First-principles data

Task: estimate the BEEF-vdW result for Pd₃Rh₄PtAg₄ (space group Cm).
Answer: density of states within about 0.4 eV of the Fermi level 1.374 states/eV per atom and energy of mixing from RhPtAg and PdRhAg in the P2/m structure -2.064 meV/atom

Task: estimate the OFR2 result for a substitutional scandium atom in Ni (space group Fm-3m) (1 in 27).
Answer: density of states within about 0.4 eV of the Fermi level 1.349 states/eV per atom, spin polarisation near the Fermi level -62.94 % and largest spin moment on one atom 0.630 μB

Task: estimate the DFT-PBEsol result for rhodium incorporated on the silicon sublattice (6-fold site) in Pt₂Si₃ (space group P6₃/mmc) (4.17% Rh).
Answer: density of states within about 0.4 eV of the Fermi level 0.303 states/eV per atom

Q: What does MS-PBEl give for indium incorporated on the silver sublattice in Ru₂NiAg (space group Cmmm) (1 in 9)?
A: The density of states within about 0.4 eV of the Fermi level is 1.314 states/eV per atom.

Task: estimate the DFT-HSE06 result for V₃Mo₅ (space group P4/mmm).
Answer: density of states within about 0.4 eV of the Fermi level 0.476 states/eV per atom

Q: What does HISS give for S substituting for Te (site 1 of 2) in Ta2WSe4Te2 (space group P3m1) (1 in 8) (remark: doubtful: the cells may differ in a second way, such as a distortion that only some of them made, so their differences needn't come from the stated change)?
A: The density of states within about 0.4 eV of the Fermi level is 0.334 states/eV per atom.

Q: What does r2SCAN+rVV10 give for MnCoO₄ (space group Imma) (remark: doubtful: the average over energy may be far from the value at the Fermi level itself, and can even change the other way)?
A: The density of states within about 0.4 eV of the Fermi level is 0.217 states/eV per atom and the spin polarisation near the Fermi level is -90.78 %.

Task: estimate the rev-vdW-DF2 result for NbWS₃Te (space group Pm).
Answer: density of states within about 0.4 eV of the Fermi level 0.489 states/eV per atom

Q: What does vdW-DF-C09 give for antimony incorporated on the sulfur sublattice in CrAg₃S₄ (space group I-42m) (1 in 16)?
A: The density of states within about 0.4 eV of the Fermi level is 0.381 states/eV per atom, the spin polarisation near the Fermi level is 48.86 %, the net spin moment of the cell is 4.104 μB and the largest spin moment on one atom is 1.455 μB.

Q: What does DFT-r2SCAN give for a neutral Ag-on-Sc antisite (4-fold site) in Sc6AgTe2 (space group P-62m) (27-atom cell)?
A: The density of states within about 0.4 eV of the Fermi level is 0.939 states/eV per atom.

Task: estimate the DFT-r2SCAN result for La6GeTe3S2 (space group C2/m).
Answer: density of states within about 0.4 eV of the Fermi level 0.456 states/eV per atom

Q: What does DFT-PBEsol give for chromium incorporated on the tin sublattice in full-Heusler MnCo₂Sn (1 in 8)?
A: The density of states within about 0.4 eV of the Fermi level is 0.498 states/eV per atom, the spin polarisation near the Fermi level is 56.56 %, the net spin moment of the cell is 42 μB and the largest spin moment on one atom is 3.313 μB.

Task: estimate the HSE12s result for the (110) face of Ti₃IrO (space group Cmcm) (11.4 Å film).
Answer: density of states within about 0.4 eV of the Fermi level 0.499 states/eV per atom

Task: estimate the DFT-PBEsol result for a neutral vacancy on the vanadium sublattice (next to 7 V and 1 Zn) in V₇Zn (space group R-3m) (32-atom cell).
Answer: density of states within about 0.4 eV of the Fermi level 1.233 states/eV per atom

Q: What does DFT-r2SCAN give for lanthanum incorporated on the yttrium sublattice in CaC2-type YC₂ (1 in 8)?
A: The density of states within about 0.4 eV of the Fermi level is 0.261 states/eV per atom.

Task: estimate the DFT-r2SCAN result for bismuth incorporated on the tin sublattice (next to 3 Ag and 6 Lu) in LuAgSn (space group P31m) (1 in 9).
Answer: density of states within about 0.4 eV of the Fermi level 0.228 states/eV per atom

Task: estimate the r2SCAN+SOC result for germanium incorporated on the aluminum sublattice in MgSc₂Ru₄Al (space group P4/mmm) (1 in 4).
Answer: density of states within about 0.4 eV of the Fermi level 0.938 states/eV per atom

Q: What does DFT-PBEsol give for lithium incorporated on the silver sublattice in Co₂NiAg (space group I4/mmm) (1 in 9)?
A: The density of states within about 0.4 eV of the Fermi level is 1.243 states/eV per atom, the spin polarisation near the Fermi level is -72.83 % and the largest spin moment on one atom is 1.748 μB.

Q: What does DFT-r2SCAN give for Zr substituting for Ta in TaFe4Zn (space group F-43m) (1 in 4)?
A: The density of states within about 0.4 eV of the Fermi level is 0.703 states/eV per atom, the spin polarisation near the Fermi level is -21.62 %, the net spin moment of the cell is 28.71 μB and the largest spin moment on one atom is 2.236 μB.

Task: estimate the DFT-HSE06 result for platinum incorporated on the aluminum sublattice in A15 Nb₃Al (6.25% Pt).
Answer: density of states within about 0.4 eV of the Fermi level 0.888 states/eV per atom

Q: What does DFT-HSE06 give for cobalt incorporated on the copper sublattice in Y₃Cu₄Si₄ (space group C2/m) (1 in 12)?
A: The density of states within about 0.4 eV of the Fermi level is 0.178 states/eV per atom and the spin polarisation near the Fermi level is 0.33 %.

Task: estimate the DFT (LDA) result for Mg₃Y₃PtSi₂ (space group P31m).
Answer: density of states within about 0.4 eV of the Fermi level 0.405 states/eV per atom

Q: What does DFT-r2SCAN give for palladium incorporated on the nickel sublattice in CoNi₂CuAl₄ (space group R-3m) (1 in 8)?
A: The density of states within about 0.4 eV of the Fermi level is 0.360 states/eV per atom.

Q: What does r2SCAN+SOC give for cadmium incorporated on the antimony sublattice in Au₅AgSb (space group P4/mmm) (1 in 4)?
A: The density of states within about 0.4 eV of the Fermi level is 0.343 states/eV per atom.

Q: What does HISS give for YCoGe (space group P4/nmm)?
A: The density of states within about 0.4 eV of the Fermi level is 0.275 states/eV per atom.

Q: What does DFT-PBEsol give for a neutral vacancy on the zirconium sublattice (site 1 of 3) in ordered Hf₀.₂₅Zr₀.₇₅Sb₀.₅P₀.₅ (space group P3m1) (32-atom cell)?
A: The density of states within about 0.4 eV of the Fermi level is 0.473 states/eV per atom.

Q: What does DFT-HSE06 give for zirconium incorporated on the iron sublattice in L12 FePd₃ (1 in 8)?
A: The density of states within about 0.4 eV of the Fermi level is 0.375 states/eV per atom, the spin polarisation near the Fermi level is -27.16 % and the largest spin moment on one atom is 3.864 μB.

Q: What does DFT-r2SCAN give for RhGe4 (space group P3121)?
A: The density of states within about 0.4 eV of the Fermi level is 0.239 states/eV per atom.

Q: What does DFT-PBEsol give for gold incorporated on the copper sublattice (site 2 of 3) in Ca₂MgCu₄Ga₃ (space group C222) (1 in 12)?
A: The density of states within about 0.4 eV of the Fermi level is 0.464 states/eV per atom.

Task: estimate the DFT-HSE06 result for a neutral Sc vacancy (12-fold site) in Y2Sc2O (space group P4/mmm) (30-atom cell).
Answer: density of states within about 0.4 eV of the Fermi level 0.822 states/eV per atom

Q: What does optB88-vdW give for manganese incorporated on the molybdenum sublattice (site 1 of 2) in Mo₂GaC (space group R3m) (25% Mn)?
A: The density of states within about 0.4 eV of the Fermi level is 0.515 states/eV per atom, the spin polarisation near the Fermi level is -12.37 %, the net spin moment of the cell is 1.791 μB and the largest spin moment on one atom is 1.819 μB.

Task: estimate the mBEEF result for a neutral vacancy on the tantalum sublattice (site 1 of 2) in Ta₃Sn (space group P4/mmm) (32-atom cell).
Answer: density of states within about 0.4 eV of the Fermi level 0.714 states/eV per atom